crystal & symmetry & case & method & remark & result \\
\hline
indium gallium zinc oxide & #160 & Fe$_{\mathrm{Ga}}$ defect, ordered model, q = +1, spin moment 4 μ$_B$ & PBEsol & - & on-site force constant of Fe (softest direction) 19.9 eV/Å²; on-site force constant of Fe (intermediate direction) 19.9 eV/Å²; on-site force constant of Fe (stiffest direction) 25.1 eV/Å² \\
monoclinic zirconia & - & F$_{\mathrm{i}}$ defect, spin magnetic moments of 1 and 0 μB in charge states 0 and -1, respectively, metastable in charge state -1 & HSE06 & such barriers missed their lab check, and real ones can be far lower & classical capture barrier from the configuration-coordinate curves (electron capture at charge 0) 0.36 eV; Marcus capture barrier (electron capture at charge 0) 0.50 eV \\
amorphous In-Zn oxide (In:Zn = 2:1) & - & O atom (bonded to 2 In and 2 Zn; 2.73 Å from the defect) at interstitial H (charge -1; as a hydroxyl; nearest metals Zn at 2.5 Å, Zn at 2.6 Å, In at 2.6 Å, In at 2.6 Å and In at 2.8 Å) & r2SCAN & not checked against measurements; a learned potential made the glass; it may ionize in a larger cell; metals trap two of the electrons, and in HSE06 such forms are almost never as stable as charge +1; includes a lasting rearrangement of the glass; without the cell's charged background, about 0.2 eV higher per unit of positive charge; with the core hole its sign may differ & initial-state O 1s binding-energy shift (relative to its element's mean in the defect-free film) -0.12 eV; initial-state O 1s binding-energy shift (relative to the same atom without the defect) -0.07 eV \\
Mo on Hf's site in a stack of monoclinic HfO2(010) between Mo(110) electrodes with 5.6 more O per nm² & - & in monoclinic HfO$_2$, 10.5 Å from the outermost electrode layer at interface 2, site with 7 O nearest neighbours, areal density 9.4×10¹³ cm⁻² & LAK & one site in one model; not checked against measurements & formation energy at the electrode's Fermi level (against bcc Mo and hcp Hf) 5.35 eV \\
H-covered Ge(110) & - & reaction GeH4(g) + H* → GeH3* + H2(g) (exchange with a surface group; the molecule's Ge atom gives one of its own H atoms to the leaving group, and takes the surface's) at a surface Ge atom, 1.36 nm² cell & r2SCAN+rVV10 & not checked against measurements; the saddle covers only part of the step & activation barrier (from the adsorbed state) 2.06 eV; transition-state energy (relative to the separated reactants) 1.92 eV; reverse barrier (from the adsorbed products) 2.33 eV; overall barrier (largest rise from any state to a later one, desorption included) 2.06 eV \\
a-C:H network whose H atomic fraction is 36% (represented by C$_{96}$H$_{54}$) & - & reaction C=C + H2O → C(OH)-CH of one molecule with one C=C bond, at one 1.35 Å bond picked for a low transition state, with the attacked C bonded to 3 C, and the double bond's other C to 3 C at angles of 109° and 115° to the bond & PBE0-D3(BJ) on r2SCAN+rVV10 geometries & the glass is a bond-switching model & calculated gap of the cell at Γ (before the molecule comes) 3.52 eV; calculated gap of the cell at Γ (with the molecule beside it, before it reacts) 3.49 eV; calculated gap of the cell at Γ (at the transition state) 2.13 eV; calculated gap of the cell at Γ (in the product) 3.51 eV \\
pristine Ru(0001) & - & band of the rock of CH3 bonded to Ru and Si (mixed with the rock of CH3 bonded to Si; the highest in wavenumber of 3 such; one mode per cell) at the reacting site before the step Cl* + SiMe3* → SiMe3Cl (earlier: SiMe3Cl dissociates at its bond to Cl), supercell cross-section 1.0 nm² & PBEsol & not checked against measurements & infrared intensity (per cell, field normal to the surface) 33 km/mol \\
B-Ta2O5 & C2/c & interstitial Ti, in the growth that favours it most, with chemical potentials relative to the elements of -1.77 eV for Ti & r2SCAN with HSE06 band edges & a lower state may be missing; the defect may not keep this charge in a larger cell; not checked against measurements & formation energy with Fermi level at valence band top (charge -1) 6.24 eV \\
the gas-phase dissociative ionization e⁻ + SnH3F → SnH2F + H⁺ + 2 e⁻ & - & - & ωB97M-V//ωB97X-D3(BJ) & not checked against measurements & thermochemical threshold energy at 0 K 16.62 eV \\
reaction Si3H8* → SiH3SiHSiH3* + H* on Ru/Si-terminated CsCl-type RuSi(110) precovered with 1.2 dmbd per nm² & - & 1.7 nm² cell, dmbd: 2,3-dimethylbutadiene & r2SCAN+rVV10//rev-vdW-DF2 & the same calculation in rev-vdW-DF2 missed its lab check on clean surfaces' barriers; the surface itself rearranges; the clean surface was searched harder than the layer; the clean surface's cell may differ in width & energy of the transition state less that on the clean surface, both relative to the gas 0.30 eV \\
amorphous HfO$_2$ surface with an OH density of 6.7 nm⁻² & - & HfCl4 adsorbed on a full inhibitor layer of butylamine (bound by BuNH2 + OH* → C4H10N* + H2O; 4.2 per nm²), simulation cell cross-section 1.19 nm² & transition-state theory on optB88-vdW//r2SCAN+rVV10 & not checked against measurements; it binds more strongly between the inhibitors; one patch of a glass that a learned potential made; rates may be too high at low temperature; with estimated vibrations & Arrhenius activation energy of molecular desorption (250 °C) 0.65 eV; log10 of the rate constant of molecular desorption in s⁻¹ (150 °C) 10.9; log10 of the rate constant of molecular desorption in s⁻¹ (250 °C) 12.4 \\
amorphous In-Ga-Zn oxide (In:Ga:Zn = 5:1:3) & - & In atom (bonded to 5 O at 2.04 to 2.40 Å), defect-free, quenched sample 4 & r2SCAN & such values missed their lab check, which had only other elements; a learned potential made the glass & quadrupole coupling C_Q of ¹¹⁵In -293 MHz; field-gradient asymmetry η 0.39 \\
bare RuAl(110) & - & C atom (bonded to 2 O and C, and to Ru of the surface) of intact adsorbed EtCOOH, coverage 1.00 per nm² & r2SCAN on r2SCAN+rVV10 geometries & - & Bader charge of C (ground state) 0.90 e; Bader charge of C (with the core hole, counting its charge) -0.01 e; adsorbate's gain of Bader electrons with the core hole (which overstates the charge transfer) 0.82 \\
the gas-phase dissociation ScH(vinyl)2 → ScH(vinyl) + C2H3 & - & - & ωB97M-V//ωB97X-D3(BJ) & not checked against measurements & bond dissociation energy at 0 K 3.57 eV \\
α-cristobalite SiO$_2$(101) surface with 4.9 single silanol groups/nm² & - & reaction O-SiHMe2* + H → O-SiHMe(CH2)* + H2 (hydrogen abstraction by a radical; following O-H* + SiH2Me2 → O-SiHMe2* + H2; the grafted Si is bonded to one O of the surface), slab area 1.63 nm² per cell & r2SCAN+rVV10 & not checked against measurements & activation barrier (from the adsorbed state) 0.29 eV; transition-state energy (relative to the separated reactants) 0.21 eV; reverse barrier (from the adsorbed products) 0.38 eV; overall barrier (largest rise from any state to a later one, desorption included) 0.29 eV \\
gas-phase reaction Sr(C5Me5)2 + HF → Sr(C5Me5)F + C5Me5H & - & - & ωB97M(2)//PBE0-D3(BJ) & not checked against measurements; the saddle lies below the separated products; the reactants first form a complex; the barrier from the reactants' complex may be much higher & activation enthalpy at 298 K (one step, from separated reactants) -50.3 kJ/mol \\